formula & theory & change in volume relative to the undoped structure [Å³] & energy remaining after the dopant is removed [eV] & absolute residual volume change after dopant removal [Å³] \\
\hline
interstitial Sb in the amorphous film of an a-Ti$_{0.50}$Si$_{0.50}$/Si contact (site 2, 3 Ti and 6 Si neighbors, wide sample 7) & r2SCAN meta-GGA & 22.9 & 0.0018 & 0.29 \\
B for Si in plane 1 (site 5, with 1 Ti and 4 Si as neighbours) at a contact of amorphous Ti0.50Si0.50 on Si, wide sample 6 & r2SCAN meta-GGA & -9.98 & 0.00041 & 0.25 \\
C for Si in the film (site 2, with 4 Ti and 4 Si as neighbours) at a contact of amorphous Ti0.50Si0.50 on Si, sample 3 & r2SCAN meta-GGA & -0.189 & 0.00048 & 0.0074 \\
As-on-Ge substitutional defect in the amorphous Ti$_{0.33}$(Si,Ge)0.67 overlayer on Si$_{0.5}$Ge$_{0.5}$ (contact sample 3, site 5, neighbouring atoms: 3 Ti and 2 Si) & r2SCAN meta-GGA & -2.81 & 0.00038 & 0.027 \\
P for Si in plane 4 (site 1, with 3 Ge and 1 Si as neighbours) at a contact of amorphous Ti0.50(Si,Ge)0.50 on Si0.5Ge0.5, sample 7 & r2SCAN meta-GGA & -0.114 & 0.00079 & 0.019 \\
arsenic replacing silicon at site 2 (surrounded by 2 Ti and 2 Si) in atomic plane 1 of sample 10 of an amorphous Ti$_{0.50}$Si$_{0.50}$ contact on silicon & r2SCAN meta-GGA & -1.82 & 0.00082 & 0.0051 \\
phosphorus dopant replacing silicon at film site 7, next to 7 Ti and 2 Si atoms, in sample 17 of an amorphous Ti$_{0.50}$Si$_{0.50}$ contact to silicon & r2SCAN meta-GGA & 1.04 & 6e-05 & 0.21 \\
Al for Ge in plane 4 (site 3, with 1 Ge and 3 Si as neighbours) at a contact of amorphous Ti0.50(Si,Ge)0.50 on Si0.5Ge0.5, sample 4 & r2SCAN meta-GGA & -1.02 & 0.00060 & 0.60 \\
phosphorus dopant replacing silicon at film site 1, next to 1 Co and 4 Si atoms, in sample 2 of an amorphous Co$_{0.50}$Si$_{0.50}$ contact to silicon & r2SCAN meta-GGA & 1.33 & 0.0012 & 0.55 \\
substitutional Sb on Ge site 1 of plane 4, with 4 Ge nearest neighbors, in sample 1 of an amorphous Ti$_{0.50}$Ge$_{0.50}$ contact to Ge & r2SCAN meta-GGA & 9.00 & 7e-05 & 0.40 \\
substitutional gallium impurity at the a-Ti$_{0.33}$(Si,Ge)0.67-on-Si$_{0.5}$Ge$_{0.5}$ contact (sample 4, atomic plane 5, Si site 1, first shell of 1 Ge and 3 Si) & r2SCAN meta-GGA & 1.93 & 0.00033 & 0.19 \\
P-doped a-Ni$_{0.50}$(Si,Ge)0.50/Si$_{0.5}$Ge$_{0.5}$ contact sample 3 (dopant on Si site 1, layer 4, neighbors: 4 Si) & r2SCAN meta-GGA & -1.53 & 0.0014 & 0.21 \\
amorphous Ti$_{0.50}$Si$_{0.50}$ contact on Si (sample 1) with Sn at void site 1 of the film, next to 1 Ti and 8 Si atoms & r2SCAN meta-GGA & 16.7 & 0.00057 & 0.11 \\